We ran hybrid DFT (HSE06) on MnHgNa2Cl6 (space group R3) (↑↓↑↓ spin stacking of (0001) planes) and found that its magnetic moment is 0.00 μB/atom.
When KCN (space group Pmmn) is calculated with DFT (LDA), the elastic Debye temperature is 243.7 K. In the lab, KCN (NaCl structure, Fm-3m) shows a Debye temperature of 123 K (from elastic constants, from measured elastic constants).
We ran hybrid DFT (HSE06) on Zn4Cd2STe2Se3 (space group Cm) ((001)-plane biaxial strain: -3%, cell clamped out of plane) and found that its calculated smallest direct gap is 1.933 eV and its mean in-plane stress, positive in tension is -4.432 GPa.
When Ba2SbTaO6 (space group R-3) (under 6 GPa pressure) is calculated with rev-vdW-DF2 (remark: doubtful), the hole mass (harmonic mean over directions) is 0.338 m_e.